elementary step Ru(dmbd)(CO)3* → Ru(CO)3* + dmbd* on NH-precovered Ru(0001) (7.5 NH/nm²), 1.59 nm² cell, dmbd: 2,3-dimethylbutadiene / rev-vdW-DF2 (remark: this method missed its lab check on clean surfaces' barriers; the layer has a lower arrangement that the search missed; a lower path may have been missed; only an estimate, as no saddle converged) / transition-state level on the energy profile, with the gas-phase reactant as zero: -1.68 eV
the reaction Ir(CH2CHCH2)3* → Ir(CH2CHCH2)2* + CH2CHCH2* on Ir(111) precovered with 5.0 O per nm², 1.61 nm² cell / optB88-vdW//rev-vdW-DF2 (remark: the same calculation in rev-vdW-DF2 missed its lab check on clean surfaces' barriers; any barrier to entering the layer is left out; DFT didn't follow the whole path) / transition-state level on the energy profile, with the gas-phase reactant as zero: -1.26 eV
loss of one O atom from adsorbed HCOOH to the Mo(110) surface, leaving CHOH* and O*, at a N(CH3)2 precoverage of 4.5 per nm², cell cross-section 1.12 nm^2 / r²SCAN+rVV10//rev-vdW-DF2 (remark: the same calculation in rev-vdW-DF2 missed its lab check on clean surfaces' barriers; the layer rearranges into a higher form than its reference, and a lower one may exist; any barrier to entering the layer is left out) / transition-state level on the energy profile, with the gas-phase reactant as zero: -0.87 eV